Simulation summary

1. tetragonal In₄Rh₂Ru (I4/mmm): r2SCAN meta-GGA field gradient Vzz (In) 16.1 ×10²¹ V/m², field gradient's asymmetry (In) 0.44, quadrupole coupling size (In) 300 MHz, highest NQR line (In) 49.2 MHz